DFT results

## MnSnN2 (space group P3m1, #156), under biaxial strain of -1.5% in the (0001) plane
rev-vdW-DF2 results
remark: doubtful
density of states within about 0.2 eV of the Fermi level: 0.451 states/eV per atom
spin polarisation near the Fermi level: -33.03 %

## Pb4SnSe5 (space group I4/mmm, #139)
PET-OMAD-S (machine-learned potential) results
bulk modulus: 48 GPa

## Hg2O (space group Pn-3m, #224), at a pressure of 1.5 GPa
r²SCAN results
lattice constant a: 5.144 Å
density: 10.18 g/cm³
mean distance to the nearest neighbour: 2.228 Å
shortest distance from Hg to its first shell of neighbours: 2.228 Å
longest distance from Hg to its first shell of neighbours: 2.228 Å
change in volume: -2.723 %

## Tm2YNi (space group Pnma, #62)
GGA-PBE results
volume: 25.1 Å³/atom